- Si–O bond cleavage in SiF3-OSi(OH)3 (SiO2 cluster model) by OH⁻ and N(CH3)4⁺ in aqueous solution, 3 extra explicit H2O, [preassociated etchant] = 1 M, associative mechanism: ωB97M-V/C-PCM//B3LYP-D4 (remark: this method missed its lab check) Gibbs free energy barrier at 25 °C (largest rise from the reactants or any preceding minimum) 78.4 kJ/mol, base-10 logarithm of the per-bond Eyring rate in s⁻¹ at 25 °C and a pre-associated etchant concentration of 1 mol L⁻¹ -0.9